Calculated properties

Crystal, Symmetry, Functional, Remark, Result
MgGe₂S₂Se, Immm, DFT (r2SCAN), -, harmonic mean of the directional hole effective masses 0.143 m₀
InGaAl₄P₆, P3m1, DFT-PBEsol, -, harmonic mean of the directional hole effective masses 0.375 m₀; Voigt–Reuss–Hill shear modulus 42.34 GPa; E_Hill 108.4 GPa; elastic stiffness c11 143.9 GPa; elastic stiffness c12 57.00 GPa
SnPb₃Se₃Te, R3m, DFT (LDA), -, harmonic mean of the directional hole effective masses 0.421 m₀
Fr2KH3, I4/mmm, TASK, -, harmonic mean of the directional hole effective masses 0.932 m₀
LiLuNiSn, F-43m, DFT (r2SCAN), -, harmonic mean of the directional hole effective masses 0.260 m₀
Cs₂NaInBr₅Cl, I4mm, DFT (r2SCAN), doubtful, harmonic mean of the directional hole effective masses 1.296 m₀
Sn₆SSeTe₄, P3m1, rVV10, doubtful: the gap is so narrow that the bands may be inverted, harmonic mean of the directional hole effective masses 0.152 m₀
Be₄CdZn₃Te₈, P3m1, PBEsol+D3(BJ), -, harmonic mean of the directional hole effective masses 0.404 m₀
Cd₂Si₂AsSb₃, C2, DFT (r2SCAN), -, harmonic mean of the directional hole effective masses 0.100 m₀; maximum zone-centre vibrational frequency of the computational cell 351.3 1/cm
Rb₂K₂Na₄Se₃S, I4mm, DFT-PBEsol, doubtful, harmonic mean of the directional hole effective masses 1.255 m₀
Ga₅PAs₄, I-4m2, DFT-PBEsol, -, harmonic mean of the directional hole effective masses 0.098 m₀; Voigt–Reuss–Hill shear modulus 45.04 GPa; E_Hill 111.8 GPa; elastic stiffness c11 140.3 GPa; elastic stiffness c12 25.05 GPa
CdGa₄P₄S, R3m, r²SCAN+D3(BJ)-ATM, -, harmonic mean of the directional hole effective masses 0.264 m₀
AgAsO2, P21/m, EV93, -, harmonic mean of the directional hole effective masses 1.962 m₀
Sr₄CdO₅, I4/mmm, r²SCAN+D4, doubtful, harmonic mean of the directional hole effective masses 2.673 m₀
InGaAlP₂As, Cm, DFT (r2SCAN), -, harmonic mean of the directional hole effective masses 0.221 m₀; maximum zone-centre vibrational frequency of the computational cell 428.1 1/cm; ΔH_mix relative to Ga₂AlP₂As (Cm) and In₂AlP₂As (Cm) 9.700 meV/atom
Cd₆MgS₇, R3m, TASK, -, harmonic mean of the directional hole effective masses 0.580 m₀
Ba₂SrCaTe₄, I4/mmm, r²SCAN+D3(BJ), -, harmonic mean of the directional hole effective masses 0.390 m₀; maximum zone-centre vibrational frequency of the computational cell 134.5 1/cm; ΔH_mix relative to BaSrTe₂ (P4/mmm) and BaCaTe₂ (P4/mmm) -0.555 meV/atom
MgCdZn₂Se₃S, Cm, DFT (r2SCAN), -, harmonic mean of the directional hole effective masses 0.411 m₀; maximum zone-centre vibrational frequency of the computational cell 339.8 1/cm; ΔH_mix relative to MgCdZn₂Se₄ (I-42m) and MgCdZn₂S₄ (I-42m) 3.820 meV/atom
CdHg₃Te₃Se, Cm, HISS, -, harmonic mean of the directional hole effective masses 0.106 m₀; ΔH_mix relative to CdHg₃Se₄ (I-42m) and CdHg₃Te₄ (I-42m) 7.349 meV/atom
LiAg₃Ge₂O₆, P2₁, r²SCAN+D3(BJ), doubtful, harmonic mean of the directional hole effective masses 2.369 m₀
InGa₅As₆, P31m, DFT (r2SCAN), -, harmonic mean of the directional hole effective masses 0.121 m₀
LaYO₂BrI, Imm2, HSE06+D3(BJ), -, harmonic mean of the directional hole effective masses 0.839 m₀; Voigt–Reuss–Hill shear modulus 29.38 GPa; E_Hill 71.54 GPa; maximum zone-centre vibrational frequency of the computational cell 586.3 1/cm; ΔH_mix relative to Y₂O₂BrI (P4mm) and La₂O₂BrI (P4mm) 14.31 meV/atom; Poisson's ratio ν_H in the Hill approximation 0.218
ZnCd₃Se₂Te₂, Amm2, DFT-PBEsol, -, harmonic mean of the directional hole effective masses 0.139 m₀; Voigt–Reuss–Hill shear modulus 16.45 GPa; E_Hill 44.29 GPa; Poisson's ratio ν_H in the Hill approximation 0.346; longitudinal sound speed in the polycrystalline material 3.489 km/s
AlNbO₄ (aluminium niobate), Cmmm, DFT (r2SCAN), -, harmonic mean of the directional hole effective masses 1.645 m₀